crystal  symmetry  case  theory  ε_⊥ (normal to the (0001) plane) [%]
GaAlO3  R3c  +2.4% biaxial strain in the (0001) plane  DFT (PBEsol)  -1.456